## Ag3Zn2In (Pmmn, no. 59)
r2SCAN meta-GGA results
number of electrons in occupied 5p states per In atom: 3.1
occupied In 5p band center relative to the Fermi level: -3.46 eV

## CsRbMgPb (P21/m)
r2SCAN meta-GGA results
number of electrons in occupied 6p states per Pb atom: 4.0
lead 6p band centre (filled states only, valence band top at zero): -0.69 eV

## Ba2CeBe2As4 (C2/m, no. 12)
r2SCAN+rVV10 results
number of electrons in occupied 5p states per Ba atom: 6.0
barium 5p band centre (filled states only, valence band top at zero): -13.34 eV
number of electrons in occupied 5d states per Ce atom: 2.3
number of electrons in occupied 4f states per Ce atom: 1.0
cerium 4f band centre (filled states only, valence band top at zero): -0.66 eV
number of electrons in occupied 4s states per As atom: 1.5

## Sr2Co2CP2 (C2/m, no. 12)
r2SCAN meta-GGA results
number of electrons in occupied 3d states per Co atom: 7.9
occupied Co 3d band center relative to the Fermi level: -2.65 eV
number of electrons in occupied 2p states per C atom: 3.4
occupied C 2p band center relative to the Fermi level: -3.88 eV
number of electrons in occupied 3p states per P atom: 4.2
occupied P 3p band center relative to the Fermi level: -3.64 eV

## CaNi5P3 (Cmcm, no. 63)
r2SCAN meta-GGA results
number of electrons in occupied 3d states per Ni atom: 8.9
occupied Ni 3d band center relative to the Fermi level: -2.53 eV
number of electrons in occupied 3p states per P atom: 4.0
occupied P 3p band center relative to the Fermi level: -5.15 eV

## La4As2Cl3 (P-3m1, no. 164)
r2SCAN+rVV10 results
number of electrons in occupied 5d states per La atom: 2.0
occupied La 5d band center relative to the Fermi level: -3.05 eV
number of electrons in occupied 4f states per La atom: 0.2
occupied La 4f band center relative to the Fermi level: -2.37 eV
number of electrons in occupied 4s states per As atom: 1.4
occupied As 4s band center relative to the Fermi level: -10.75 eV

## YbAuAl (Pnma)
r2SCAN meta-GGA results
number of electrons in occupied 3p states per Al atom: 2.3
occupied Al 3p band center relative to the Fermi level: -2.89 eV

## NdRhIn (P-62m)
r2SCAN meta-GGA results
number of electrons in occupied 5d states per Nd atom: 2.1
occupied Nd 5d band center relative to the Fermi level: -2.23 eV
number of electrons in occupied 4d states per Rh atom: 8.4
occupied Rh 4d band center relative to the Fermi level: -2.11 eV
number of electrons in occupied 5s states per In atom: 1.1
occupied In 5s band center relative to the Fermi level: -5.81 eV

## SrSnSb (P4/nmm)
r2SCAN+rVV10 results
number of electrons in occupied 5s states per Sn atom: 1.6
occupied Sn 5s band center relative to the Fermi level: -7.05 eV
number of electrons in occupied 5p states per Sn atom: 2.5
number of electrons in occupied 5s states per Sb atom: 1.7
occupied Sb 5s band center relative to the Fermi level: -8.80 eV
number of electrons in occupied 5p states per Sb atom: 4.3

## Sr3SeO6 (P2_1/c, no. 14)
r2SCAN meta-GGA results
number of electrons in occupied 4p states per Se atom: 1.3
selenium 4p band centre (filled states only, valence band top at zero): -5.62 eV
number of electrons in occupied 2p states per O atom: 5.1
oxygen 2p band centre (filled states only, valence band top at zero): -1.88 eV

## C9H10ClF2NPd (P-1, no. 2)
r2SCAN+rVV10 results
number of electrons in occupied 2p states per C atom: 2.8
carbon 2p band centre (filled states only, valence band top at zero): -5.24 eV
number of electrons in occupied 3p states per Cl atom: 5.5
chlorine 3p band centre (filled states only, valence band top at zero): -2.72 eV
number of electrons in occupied 2p states per F atom: 5.2
fluorine 2p band centre (filled states only, valence band top at zero): -6.39 eV

## La5P4F (I4, no. 79)
r2SCAN+rVV10 results
number of electrons in occupied 5d states per La atom: 2.0
occupied La 5d band center relative to the Fermi level: -2.93 eV
number of electrons in occupied 4f states per La atom: 0.2
occupied La 4f band center relative to the Fermi level: -2.17 eV
number of electrons in occupied 3p states per P atom: 3.8
occupied P 3p band center relative to the Fermi level: -2.58 eV

## Rb4BaMn3F12 (Im-3m, no. 229)
r2SCAN+U results
number of electrons in occupied 2p states per F atom: 5.8
fluorine 2p band centre (filled states only, valence band top at zero): -4.15 eV

## NH3 (P213)
r2SCAN+rVV10 results
number of electrons in occupied 2p states per N atom: 4.4
nitrogen 2p band centre (filled states only, valence band top at zero): -3.43 eV
number of electrons in occupied 1s states per H atom: 0.5
hydrogen 1s band centre (filled states only, valence band top at zero): -5.35 eV

## FeRh4Pt (P4/mmm, no. 123)
r2SCAN meta-GGA results
number of electrons in occupied 3d states per Fe atom: 6.5
occupied Fe 3d band center relative to the Fermi level: -3.65 eV
number of electrons in occupied 4d states per Rh atom: 8.2
occupied Rh 4d band center relative to the Fermi level: -2.97 eV
number of electrons in occupied 5d states per Pt atom: 8.8
occupied Pt 5d band center relative to the Fermi level: -3.88 eV

## Ti3V2Ga3 (Immm, no. 71)
r2SCAN meta-GGA results
number of electrons in occupied 4p states per Ga atom: 2.5
occupied Ga 4p band center relative to the Fermi level: -2.76 eV